Calculated properties

| formula | functional | remark | result |
|---|---|---|---|
| Te59Se30Sb11 glass | r²SCAN+rVV10 | a learned potential made the glass; this method failed its lab check; its conductivities tend to be low | kAF (T = 600 K) 0.149 W m-1 K-1 |
| Te63As37 glass | r²SCAN+rVV10 | a learned potential made the glass; this method failed its lab check; its conductivities tend to be low | kAF (T = 600 K) 0.130 W m-1 K-1 |
| amorphous Ge30P10Se42Te18 | r²SCAN+rVV10 | a learned potential made the glass; this method failed its lab check; its conductivities tend to be low | kAF (T = 600 K) 0.150 W m-1 K-1 |
| HfO2-Al2O3-Nb2O5-ZrO2 glass (13.4 mol% ZrO2, 11.6 mol% Al2O3 and 10.4 mol% Nb2O5, balance HfO2) | r²SCAN+rVV10 | a learned potential made the glass; this method failed its lab check; its conductivities tend to be low | kAF (T = 600 K) 1.03 W m-1 K-1 |
| In0.75Ga0.25O1.5 glass | r²SCAN+rVV10 | a learned potential made the glass; this method failed its lab check; its conductivities tend to be low | kAF (T = 100 K) 0.451 W m-1 K-1; kAF (T = 150 K) 0.590 W m-1 K-1; kAF (T = 200 K) 0.685 W m-1 K-1; kAF (T = 250 K) 0.750 W m-1 K-1; kAF (T = 400 K) 0.848 W m-1 K-1; kAF (T = 500 K) 0.876 W m-1 K-1 |
| Hf0.77Al0.15Zr0.08OxNy glass (N/(N+O) = 0.22) | r²SCAN+rVV10 | a learned potential made the glass; this method failed its lab check; its conductivities tend to be low | kAF (T = 600 K) 0.988 W m-1 K-1 |
| Al0.77Y0.23O1.5 glass | r²SCAN+rVV10 | a learned potential made the glass; this method failed its lab check; its conductivities tend to be low | kAF (T = 600 K) 1.42 W m-1 K-1 |
| Al2O3-ZnO glass (47.1 mol% Al2O3, balance ZnO) | r²SCAN+rVV10 | a learned potential made the glass; this method failed its lab check; its conductivities tend to be low | kAF (T = 600 K) 1.21 W m-1 K-1 |
| amorphous Ti79Pb21 oxide | r²SCAN+rVV10 | a learned potential made the glass; this method failed its lab check; its conductivities tend to be low | kAF (T = 600 K) 1.08 W m-1 K-1 |
| Si0.62Al0.38OxNy glass (N/(N+O) = 0.1) | r²SCAN+rVV10 | a learned potential made the glass; this method failed its lab check; its conductivities tend to be low | kAF (T = 100 K) 0.472 W m-1 K-1; kAF (T = 150 K) 0.700 W m-1 K-1; kAF (T = 200 K) 0.864 W m-1 K-1; kAF (T = 250 K) 0.984 W m-1 K-1; kAF (T = 400 K) 1.19 W m-1 K-1; kAF (T = 500 K) 1.27 W m-1 K-1 |
| Si0.95Sr0.05OxNy glass (N/(N+O) = 0.48) | r²SCAN+rVV10 | a learned potential made the glass; this method failed its lab check; its conductivities tend to be low | kAF (T = 100 K) 0.410 W m-1 K-1; kAF (T = 150 K) 0.637 W m-1 K-1; kAF (T = 200 K) 0.810 W m-1 K-1; kAF (T = 250 K) 0.941 W m-1 K-1; kAF (T = 400 K) 1.18 W m-1 K-1; kAF (T = 500 K) 1.26 W m-1 K-1 |
| Hf0.89Al0.11OxNy glass (N/(N+O) = 0.07) | r²SCAN+rVV10 | a learned potential made the glass; this method failed its lab check; its conductivities tend to be low | kAF (T = 600 K) 1.00 W m-1 K-1 |
| amorphous Hf75Mg25 oxide | r²SCAN+rVV10 | a learned potential made the glass; this method failed its lab check; its conductivities tend to be low | kAF (T = 600 K) 0.987 W m-1 K-1 |
| HfO2-Al2O3 glass (28.2 mol% Al2O3, balance HfO2) | r²SCAN+rVV10 | a learned potential made the glass; this method failed its lab check; its conductivities tend to be low | kAF (T = 600 K) 1.11 W m-1 K-1 |
| amorphous Al44Nb29Hf27 oxide | r²SCAN+rVV10 | a learned potential made the glass; this method failed its lab check; its conductivities tend to be low | kAF (T = 600 K) 1.07 W m-1 K-1 |
| La2O3/Al2O3-doped SiO2 glass (12 mol% La2O3 and 7.8 mol% Al2O3) | r²SCAN+rVV10 | a learned potential made the glass; this method failed its lab check; its conductivities tend to be low | kAF (T = 600 K) 0.886 W m-1 K-1 |
| amorphous C92H8 at 2.359 g/cm³ | r²SCAN+rVV10 | a learned potential made the glass; this method failed its lab check; its conductivities tend to be low | kAF (T = 600 K) 2.70 W m-1 K-1 |
| amorphous Ge8Se72Te20 | r²SCAN+rVV10 | a learned potential made the glass; this method failed its lab check; its conductivities tend to be low | kAF (T = 100 K) 0.124 W m-1 K-1; kAF (T = 150 K) 0.129 W m-1 K-1; kAF (T = 200 K) 0.131 W m-1 K-1; kAF (T = 250 K) 0.132 W m-1 K-1; kAF (T = 400 K) 0.133 W m-1 K-1; kAF (T = 500 K) 0.133 W m-1 K-1 |
| (CaO)0.3(Al2O3)0.1(SiO2)0.6 glass | r²SCAN+rVV10 | a learned potential made the glass; this method failed its lab check; its conductivities tend to be low | kAF (T = 600 K) 1.03 W m-1 K-1 |
| C glass (3.464 g/cc) | r²SCAN+rVV10 | a learned potential made the glass; the glass is under strong stress; this method failed its lab check; its conductivities tend to be low | kAF (T = 600 K) 4.84 W m-1 K-1 |
| Se37As31Ge24Te8 glass | r²SCAN+rVV10 | a learned potential made the glass; this method failed its lab check; its conductivities tend to be low | kAF (T = 100 K) 0.134 W m-1 K-1; kAF (T = 150 K) 0.143 W m-1 K-1; kAF (T = 200 K) 0.147 W m-1 K-1; kAF (T = 250 K) 0.148 W m-1 K-1; kAF (T = 400 K) 0.151 W m-1 K-1; kAF (T = 500 K) 0.151 W m-1 K-1 |
| Hf0.58La0.23Si0.14Al0.05OxNy glass (N/(N+O) = 0.5) | r²SCAN+rVV10 | a learned potential made the glass; this method failed its lab check; its conductivities tend to be low | kAF (T = 100 K) 0.363 W m-1 K-1; kAF (T = 150 K) 0.485 W m-1 K-1; kAF (T = 200 K) 0.579 W m-1 K-1; kAF (T = 250 K) 0.649 W m-1 K-1; kAF (T = 400 K) 0.764 W m-1 K-1; kAF (T = 500 K) 0.801 W m-1 K-1 |
| Al2O3-SrO glass (42.9 mol% Al2O3, balance SrO) | r²SCAN+rVV10 | a learned potential made the glass; this method failed its lab check; its conductivities tend to be low | kAF (T = 100 K) 0.417 W m-1 K-1; kAF (T = 150 K) 0.571 W m-1 K-1; kAF (T = 200 K) 0.677 W m-1 K-1; kAF (T = 250 K) 0.751 W m-1 K-1; kAF (T = 400 K) 0.871 W m-1 K-1; kAF (T = 500 K) 0.910 W m-1 K-1 |
| amorphous Hf51Al49 oxynitride with 14% N | r²SCAN+rVV10 | a learned potential made the glass; this method failed its lab check; its conductivities tend to be low | kAF (T = 600 K) 1.10 W m-1 K-1 |
| Se53Te25Ge22 glass | r²SCAN+rVV10 | a learned potential made the glass; this method failed its lab check; its conductivities tend to be low | kAF (T = 600 K) 0.128 W m-1 K-1 |
| HfO2-SrO glass (43 mol% SrO, balance HfO2) | r²SCAN+rVV10 | a learned potential made the glass; this method failed its lab check; its conductivities tend to be low | kAF (T = 600 K) 0.755 W m-1 K-1 |
| amorphous Y54Hf46 oxide | r²SCAN+rVV10 | a learned potential made the glass; this method failed its lab check; its conductivities tend to be low | kAF (T = 100 K) 0.435 W m-1 K-1; kAF (T = 150 K) 0.597 W m-1 K-1; kAF (T = 200 K) 0.712 W m-1 K-1; kAF (T = 250 K) 0.790 W m-1 K-1; kAF (T = 400 K) 0.909 W m-1 K-1; kAF (T = 500 K) 0.944 W m-1 K-1 |
| Hf0.74La0.17Si0.09OxNy glass (N/(N+O) = 0.3) | r²SCAN+rVV10 | a learned potential made the glass; this method failed its lab check; its conductivities tend to be low | kAF (T = 100 K) 0.385 W m-1 K-1; kAF (T = 150 K) 0.516 W m-1 K-1; kAF (T = 200 K) 0.616 W m-1 K-1; kAF (T = 250 K) 0.688 W m-1 K-1; kAF (T = 400 K) 0.806 W m-1 K-1; kAF (T = 500 K) 0.842 W m-1 K-1 |
| La2O3-Al2O3-ZrO2 glass (29.6 mol% Al2O3 and 26.1 mol% ZrO2, balance La2O3) | r²SCAN+rVV10 | a learned potential made the glass; this method failed its lab check; its conductivities tend to be low | kAF (T = 600 K) 0.908 W m-1 K-1 |
| SiO2-Al2O3-B2O3-MgO glass (22.4 mol% MgO, 18.4 mol% Al2O3 and 13.2 mol% B2O3, balance SiO2) | r²SCAN+rVV10 | a learned potential made the glass; this method failed its lab check; its conductivities tend to be low | kAF (T = 600 K) 1.10 W m-1 K-1 |
| Se39Ge32As29 glass | r²SCAN+rVV10 | a learned potential made the glass; this method failed its lab check; its conductivities tend to be low | kAF (T = 100 K) 0.164 W m-1 K-1; kAF (T = 150 K) 0.176 W m-1 K-1; kAF (T = 200 K) 0.182 W m-1 K-1; kAF (T = 250 K) 0.184 W m-1 K-1; kAF (T = 400 K) 0.187 W m-1 K-1; kAF (T = 500 K) 0.188 W m-1 K-1 |
| Hf0.58Sc0.23Si0.14Al0.05OxNy glass (N/(N+O) = 0.5) | r²SCAN+rVV10 | a learned potential made the glass; this method failed its lab check; its conductivities tend to be low | kAF (T = 600 K) 0.917 W m-1 K-1 |